DFT results

At the ωB97M-V//ωB97X-D3(BJ) level, gaseous CH3CH2CHOH (remark: not checked against measurements; the ion is at best metastable) shows an EA (adiabatic) of -0.13 eV. At the optB88-vdW//rev-vdW-DF2 level, the reaction SiHN(CH3)2* → N(CH3)2* + SiH* on Si-terminated HfSi(210) (axes b < c < a) (remark: not checked against measurements) shows a ΔE_r (each adsorbed species calculated separately) of 0.62 eV. According to optB88-vdW//rev-vdW-DF2, the bimolecular surface reaction of MoO2Cl2 and AlH3 adsorbates to AlH3Cl and MoO2Cl adsorbates on the (110) face of molybdenum (remark: the same calculation in rev-vdW-DF2 missed its lab check; only an estimate, as no saddle converged) has an E_a relative to separately adsorbed reactants of 1.57 eV. According to ωB97M-V/SMD//B3LYP-D4, germanium–hydrogen bond cleavage by HCl in aqueous media for germanium modeled as a GeH(GeH3)2–H cluster (reactants plus 3 explicit H2O, preformed etchant complex conc. 1 M, direct non-adduct route) (remark: this method missed its lab check) has a G(reactant complex) − G(separated reactants) at 25 °C of 28.9 kJ mol⁻¹, a Gibbs energy of activation Δ‡G from separated reactants (germanium–chlorine bond formation, germanium–hydrogen bond cleavage and 2 hydrogen transfers, T = 25 °C) of 115.9 kJ mol⁻¹ and a product-complex free energy at 25 °C, referenced to the free reactants of -8.5 kJ mol⁻¹. According to PBEsol, B2 TiRu [No. 221] has an a-axis lattice constant of 3.046 Å. When TiRu (Pm-3m) is measured, a = 3.067 Å (B2). At the DD-RSH-CAM level, Zr_{Y} in cubic Y2O3 (substitutional site 8a, coordination number 6 with O ligands, mean bond length at the site 2.28 Å) shows a Zr–O nearest-neighbour bond length for charge +1 of 2.12 Å, a displacement of Zr from the lattice site in charge state +1 of 0.00 Å, a Zr–O nearest-neighbour bond length for charge 0 of 2.16 Å, a displacement of Zr from the lattice site in charge state 0 of 0.16 Å, a Zr–O nearest-neighbour bond length for charge -1 of 2.13 Å and a displacement of Zr from the lattice site in charge state -1 of 0.31 Å. At the ωB97M-V//ωB97X-D3(BJ) level, gaseous OsF3⁺ (triplet, cation of: osmium trifluoride) (remark: the singlet is spin-contaminated, so the true gap is probably about twice this) shows an E_el(S = 0) − E_el(S = 1) of 0.41 eV. According to transition-state theory on r2SCAN+rVV10, the reaction MoO2Cl2 → MoO2Cl* + Cl* at a full inhibitor layer of ethanethiol (bound by EtSH → C2H5S* + ½ H2; 5.0 per nm²), less one molecule per cell, on clean TiN(100) (cell footprint 1.78 nm², gas pressure set to 10 Pa) (remark: not checked against measurements; from a constrained structure, not a true saddle; its electronic state is in doubt; other bonds change too; the inhibitors move aside, over an unknown barrier; the product can fall back, so it assumes a further step that takes 1 s; with estimated vibrations) has a log10 of the site-normalized net reaction rate in s⁻¹ at 250 °C, with competing channels neglected of -0.6, a log10 of the site-normalized net reaction rate in s⁻¹ at 400 °C, with competing channels neglected of -0.3 and a log10 of the site-normalized net reaction rate in s⁻¹ at 550 °C, with competing channels neglected of 0.0. At the r2SCAN with HSE06 band edges + a polaron self-interaction correction level, Li_{Zn} in wurtzite ZnO [No. 186] (remark: may be too deep; the host's gap may be too narrow; this method missed its lab check) shows a transition level ε(0/1-) measured from the VBM of 0.37 eV and a transition level ε(0/1-) measured down from the CBM of 2.18 eV. In the lab, ZnO (P63mc) shows a defect level above the valence band of 800 meV, or 0.8 eV (for Li, deep acceptor, Zn site) and a defect level above the valence band of 300 meV (for Li, acceptor, Zn site). At the rev-vdW-DF2//r2SCAN+rVV10 level, the reaction Hf(NMe2)4 → C8H23HfN4* + H* (by C-H scission; Hf(NMe2)4 = tetrakis(dimethylamido)hafnium) at a full inhibitor layer of pyridine (bound by pyridine → C5H4N* + ½ H2; 4.7 per nm²) on clean (110) surface of tungsten (in-plane cell area 1.48 nm²) (remark: not checked against measurements; the inhibitors move aside, over an unknown barrier) shows a transition-state energy relative to the separated reactants of 1.77 eV, an E_TS − E_IS, with the adsorbed state as initial state (IS) of 2.34 eV, an inhibitor-induced shift in transition-state energy (inhibited minus uninhibited surface, each at its best site) of 4.81 eV and a ΔE_r for forming the adsorbed products from the non-interacting reactants of 0.92 eV. According to ωB97M-V//ωB97X-D3(BJ), the gas-phase dissociation BCl3(thf)⁺ → BCl2(thf) + Cl⁺ (thf: tetrahydrofuran) (remark: not checked against measurements) has a 0 K dissociation energy of 8.50 eV. According to optB88-vdW//r2SCAN+rVV10, the reaction C6H11* + H2 → C6H12 + H* at a full inhibitor layer of 3-hexyne (bound by hexyne + H* → C6H11*; 3.0 per nm²) on hydroxylated monoclinic ZrO2(-111), with 4.5 bridging OH per nm² (1.33 nm² cell) (remark: r2SCAN+rVV10 missed its lab check on layers' densities and losses; the reference surface relaxed to a lower form) has a transition-state energy relative to the separated reactants of 2.61 eV, a ΔE_r for forming the adsorbed products from the non-interacting reactants of -0.49 eV, an energy of the separated products relative to the separated reactants of 0.32 eV and a ΔE_des (gaseous product) of 0.81 eV. At the ωB97M-V//ωB97X-D3(BJ) level, the gas-phase dissociation GaMe(NMe2)2 → Ga(NMe2)2 + CH3 (remark: not checked against measurements) shows a dissociation energy at 0 K of 3.31 eV. According to r2SCAN+rVV10, the band of the O-H stretch of hydrogen-bonded OH bonded to two Hf (2 modes per cell) at the reacting site before the step O-H* + HfBr4 → O-HfBr3* + HBr on hydroxylated (-111) surface of monoclinic HfO2 with 2.3 terminal OH/nm² and 2.3 bridging OH/nm² (1.3 nm² per periodic cell) (remark: not checked against measurements) has an I_IR per cell (E ⊥ surface) of 75 km/mol. At the HSE06 (relaxed in HSE06) level, interstitial H in amorphous InGaZnO4 of low density (4.75 g/cm³) (mean over sites) (remark: a learned potential made the glass; not checked against measurements) shows a lowest barrier for a single proton hop to another O in the +1 charge state of 0.77 eV. According to ωB97M-V//ωB97X-D3(BJ), the gas-phase dissociative ionization e⁻ + RhCp(CO)(OH2) → RhCp(CO) + H2O⁺ + 2 e⁻ (remark: not checked against measurements; a ground state's spin is unsure) has a thermochemical threshold at 0 K of 13.21 eV.